Formula  Case  Functional  A(¹³C) principal value (smallest in magnitude) [MHz]  Intermediate-magnitude principal value of the ¹³C hyperfine tensor [MHz]  A(¹³C) principal value (largest in magnitude) [MHz]  Core-polarization correction to the ¹³C Fermi-contact hyperfine coupling [MHz]
cubic diamond (C)  Si–Be complex (Si_C–Be_C), charge -1, spin 1/2, about C3v symmetry, nucleus: C with 4 C at 1.53 to 1.56 Å, 3.77 Å from the atom with the most spin, mean of 3 alike  HSE06  17.1  17.3  26.0  -1.84